Q: What does r2SCAN give for Cr4AlCuS8 (No. 216)?
A: The rms vibrational amplitude of copper along a single axis at T = 0 K is 0.048 angstrom, the rms vibrational amplitude of aluminum along a single axis at T = 0 K is 0.049 angstrom, the rms vibrational amplitude of chromium along a single axis at T = 0 K is 0.041 angstrom and the rms vibrational amplitude of sulfur along a single axis at T = 0 K is 0.047 angstrom.

Task: estimate the r2SCAN result for ZrP2S6 (No. 84).
Answer: rms vibrational amplitude of zirconium along a single axis at T = 0 K 0.041 angstrom, rms vibrational amplitude of phosphorus along a single axis at T = 0 K 0.048 angstrom and rms vibrational amplitude of sulfur along a single axis at T = 0 K 0.058 angstrom

Task: estimate the r2SCAN result for CaF2 (Pnma).
Answer: rms vibrational amplitude of calcium along a single axis at T = 0 K 0.048 angstrom and rms vibrational amplitude of fluorine along a single axis at T = 0 K 0.063 angstrom

Task: estimate the r2SCAN result for Ca5SrS6 (No. 12).
Answer: rms vibrational amplitude of strontium along a single axis at T = 0 K 0.041 angstrom, rms vibrational amplitude of calcium along a single axis at T = 0 K 0.051 angstrom and rms vibrational amplitude of sulfur along a single axis at T = 0 K 0.052 angstrom

Q: What does r2SCAN give for VLa3PbO8 (No. 63)?
A: The rms vibrational amplitude of lead along a single axis at T = 0 K is 0.033 angstrom, the rms vibrational amplitude of lanthanum along a single axis at T = 0 K is 0.033 angstrom, the rms vibrational amplitude of vanadium along a single axis at T = 0 K is 0.040 angstrom and the rms vibrational amplitude of oxygen along a single axis at T = 0 K is 0.062 angstrom.

Q: What does r2SCAN+U give for CaMnSiO4 (Pnma)?
A: The rms vibrational amplitude of calcium along a single axis at T = 0 K is 0.046 angstrom, the rms vibrational amplitude of manganese along a single axis at T = 0 K is 0.046 angstrom, the rms vibrational amplitude of silicon along a single axis at T = 0 K is 0.042 angstrom and the rms vibrational amplitude of oxygen along a single axis at T = 0 K is 0.056 angstrom.

Q: What does r2SCAN+rVV10 give for Bi2RhHo6 (No. 189)?
A: The rms vibrational amplitude of holmium along a single axis at T = 0 K is 0.037 angstrom, the rms vibrational amplitude of rhodium along a single axis at T = 0 K is 0.050 angstrom and the rms vibrational amplitude of bismuth along a single axis at T = 0 K is 0.033 angstrom.

Q: What does r2SCAN+U give for MoSr4O6 (No. 15)?
A: The rms vibrational amplitude of strontium along a single axis at T = 0 K is 0.040 angstrom, the rms vibrational amplitude of molybdenum along a single axis at T = 0 K is 0.032 angstrom and the rms vibrational amplitude of oxygen along a single axis at T = 0 K is 0.059 angstrom.

Q: What does r2SCAN give for Ca3B4H12O3 (No. 36)?
A: The rms vibrational amplitude of calcium along a single axis at T = 0 K is 0.055 angstrom, the rms vibrational amplitude of hydrogen along a single axis at T = 0 K is 0.155 angstrom, the rms vibrational amplitude of boron along a single axis at T = 0 K is 0.072 angstrom and the rms vibrational amplitude of oxygen along a single axis at T = 0 K is 0.060 angstrom.

Q: What does r2SCAN+rVV10 give for AgYSrTe3 (No. 62)?
A: The rms vibrational amplitude of silver along a single axis at T = 0 K is 0.049 angstrom, the rms vibrational amplitude of strontium along a single axis at T = 0 K is 0.048 angstrom, the rms vibrational amplitude of yttrium along a single axis at T = 0 K is 0.042 angstrom and the rms vibrational amplitude of tellurium along a single axis at T = 0 K is 0.040 angstrom.

Task: estimate the r2SCAN result for B6C (No. 166).
Answer: rms vibrational amplitude of boron along a single axis at T = 0 K 0.051 angstrom and rms vibrational amplitude of carbon along a single axis at T = 0 K 0.048 angstrom

Task: estimate the r2SCAN+rVV10 result for Ca3Mg2Cu2Sb4 (P-3m1).
Answer: rms vibrational amplitude of calcium along a single axis at T = 0 K 0.055 angstrom, rms vibrational amplitude of magnesium along a single axis at T = 0 K 0.059 angstrom, rms vibrational amplitude of copper along a single axis at T = 0 K 0.052 angstrom and rms vibrational amplitude of antimony along a single axis at T = 0 K 0.039 angstrom

Task: estimate the r2SCAN result for SnTiO4 (No. 119).
Answer: rms vibrational amplitude of titanium along a single axis at T = 0 K 0.040 angstrom, rms vibrational amplitude of tin along a single axis at T = 0 K 0.030 angstrom and rms vibrational amplitude of oxygen along a single axis at T = 0 K 0.057 angstrom

Q: What does r2SCAN+rVV10 give for PtSeS (No. 156)?
A: The rms vibrational amplitude of platinum along a single axis at T = 0 K is 0.028 angstrom, the rms vibrational amplitude of selenium along a single axis at T = 0 K is 0.037 angstrom and the rms vibrational amplitude of sulfur along a single axis at T = 0 K is 0.046 angstrom.

Q: What does r2SCAN give for Ba5(BO3)3(CN) (C2221)?
A: The rms vibrational amplitude of barium along a single axis at T = 0 K is 0.039 angstrom, the rms vibrational amplitude of boron along a single axis at T = 0 K is 0.056 angstrom, the rms vibrational amplitude of carbon along a single axis at T = 0 K is 0.087 angstrom, the rms vibrational amplitude of oxygen along a single axis at T = 0 K is 0.066 angstrom and the rms vibrational amplitude of nitrogen along a single axis at T = 0 K is 0.090 angstrom.

Q: What does r2SCAN give for CuCrSnS4 (Imma)?
A: The rms vibrational amplitude of copper along a single axis at T = 0 K is 0.050 angstrom, the rms vibrational amplitude of chromium along a single axis at T = 0 K is 0.041 angstrom, the rms vibrational amplitude of tin along a single axis at T = 0 K is 0.036 angstrom and the rms vibrational amplitude of sulfur along a single axis at T = 0 K is 0.047 angstrom.

Task: estimate the r2SCAN result for NbAs (No. 109).
Answer: rms vibrational amplitude of niobium along a single axis at T = 0 K 0.032 angstrom and rms vibrational amplitude of arsenic along a single axis at T = 0 K 0.035 angstrom

Q: What does r2SCAN give for BeZnS2 (No. 33)?
A: The rms vibrational amplitude of zinc along a single axis at T = 0 K is 0.045 angstrom, the rms vibrational amplitude of beryllium along a single axis at T = 0 K is 0.067 angstrom and the rms vibrational amplitude of sulfur along a single axis at T = 0 K is 0.047 angstrom.

Task: estimate the r2SCAN+rVV10 result for Rh2AgF12 (No. 2).
Answer: rms vibrational amplitude of silver along a single axis at T = 0 K 0.043 angstrom, rms vibrational amplitude of rhodium along a single axis at T = 0 K 0.041 angstrom and rms vibrational amplitude of fluorine along a single axis at T = 0 K 0.071 angstrom

Task: estimate the r2SCAN+rVV10 result for MnAsS4 (No. 12).
Answer: rms vibrational amplitude of manganese along a single axis at T = 0 K 0.041 angstrom, rms vibrational amplitude of arsenic along a single axis at T = 0 K 0.042 angstrom and rms vibrational amplitude of sulfur along a single axis at T = 0 K 0.050 angstrom

Q: What does r2SCAN+U give for O3-type CrNaO2?
A: The rms vibrational amplitude of sodium along a single axis at T = 0 K is 0.057 angstrom, the rms vibrational amplitude of chromium along a single axis at T = 0 K is 0.035 angstrom and the rms vibrational amplitude of oxygen along a single axis at T = 0 K is 0.050 angstrom.

Task: estimate the r2SCAN+U result for V2Si2O7 (No. 227).
Answer: rms vibrational amplitude of vanadium along a single axis at T = 0 K 0.043 angstrom, rms vibrational amplitude of silicon along a single axis at T = 0 K 0.037 angstrom and rms vibrational amplitude of oxygen along a single axis at T = 0 K 0.048 angstrom

Task: estimate the r2SCAN+rVV10 result for orthorhombic Sb2Se3 (No. 62).
Answer: rms vibrational amplitude of antimony along a single axis at T = 0 K 0.045 angstrom and rms vibrational amplitude of selenium along a single axis at T = 0 K 0.046 angstrom

Task: estimate the r2SCAN result for Cr2CoSe4 (No. 12).
Answer: rms vibrational amplitude of cobalt along a single axis at T = 0 K 0.050 angstrom, rms vibrational amplitude of chromium along a single axis at T = 0 K 0.043 angstrom and rms vibrational amplitude of selenium along a single axis at T = 0 K 0.040 angstrom

Q: What does r2SCAN+rVV10 give for CuSbAs2 (No. 122)?
A: The rms vibrational amplitude of copper along a single axis at T = 0 K is 0.049 angstrom, the rms vibrational amplitude of antimony along a single axis at T = 0 K is 0.039 angstrom and the rms vibrational amplitude of arsenic along a single axis at T = 0 K is 0.044 angstrom.

Q: What does r2SCAN+rVV10 give for CuK2Br3 (No. 62)?
A: The rms vibrational amplitude of potassium along a single axis at T = 0 K is 0.066 angstrom, the rms vibrational amplitude of copper along a single axis at T = 0 K is 0.061 angstrom and the rms vibrational amplitude of bromine along a single axis at T = 0 K is 0.053 angstrom.

Task: estimate the r2SCAN+U result for V2CrScO6 (No. 1).
Answer: rms vibrational amplitude of scandium along a single axis at T = 0 K 0.040 angstrom, rms vibrational amplitude of chromium along a single axis at T = 0 K 0.036 angstrom, rms vibrational amplitude of vanadium along a single axis at T = 0 K 0.037 angstrom and rms vibrational amplitude of oxygen along a single axis at T = 0 K 0.052 angstrom

Q: What does r2SCAN give for V5S6 (P-31c)?
A: The rms vibrational amplitude of vanadium along a single axis at T = 0 K is 0.043 angstrom and the rms vibrational amplitude of sulfur along a single axis at T = 0 K is 0.046 angstrom.

Task: estimate the r2SCAN result for Er3SmS6 (No. 11).
Answer: rms vibrational amplitude of samarium along a single axis at T = 0 K 0.035 angstrom, rms vibrational amplitude of erbium along a single axis at T = 0 K 0.034 angstrom and rms vibrational amplitude of sulfur along a single axis at T = 0 K 0.050 angstrom

Task: estimate the r2SCAN result for GaLaCaO4 (No. 62).
Answer: rms vibrational amplitude of calcium along a single axis at T = 0 K 0.046 angstrom, rms vibrational amplitude of lanthanum along a single axis at T = 0 K 0.033 angstrom, rms vibrational amplitude of gallium along a single axis at T = 0 K 0.038 angstrom and rms vibrational amplitude of oxygen along a single axis at T = 0 K 0.058 angstrom

Task: estimate the r2SCAN result for PtLa3O7 (No. 63).
Answer: rms vibrational amplitude of lanthanum along a single axis at T = 0 K 0.036 angstrom, rms vibrational amplitude of platinum along a single axis at T = 0 K 0.026 angstrom and rms vibrational amplitude of oxygen along a single axis at T = 0 K 0.060 angstrom

Q: What does r2SCAN+rVV10 give for PdK2BrCl3 (No. 38)?
A: The rms vibrational amplitude of potassium along a single axis at T = 0 K is 0.066 angstrom, the rms vibrational amplitude of palladium along a single axis at T = 0 K is 0.045 angstrom, the rms vibrational amplitude of bromine along a single axis at T = 0 K is 0.053 angstrom and the rms vibrational amplitude of chlorine along a single axis at T = 0 K is 0.063 angstrom.